DFT results

compound & symmetry & method & E$_{f}$ [eV per atom] \\
\hline
AgGa$_{2}$In & Pmm2 & r2SCAN & 0.10 \\